Task: estimate the PBEsol on r²SCAN+rVV10 geometries result for a substrate-free Hf0.5Zr0.5O2 film with a thickness of 8 cation layers, cut parallel to the (101) plane of the polar Pca21 crystal (polar axis c, Hf and Zr in alternate planes, with 2 × (F⁻ added on the positive face and O replaced by F on the negative face) per 37 Å² cell) (remark: not checked against measurements; includes the effect of the field from its faces' net charge; it may have no barrier to the lower form; only metastable).
Answer: surface excess energy per unit area, averaged over the top and bottom surfaces and referenced to the crystal and free HF and H2O at 0 K 0.716 J/m^2, total energy referenced to the monoclinic (P21/c) bulk crystal and isolated HF and H2O at T = 0 K 260.8 meV per cation and ΔE per added surface charge pair vs. the bare slab (HF consumed, H2O released, ΔE < 0 is favorable) -2.563 eV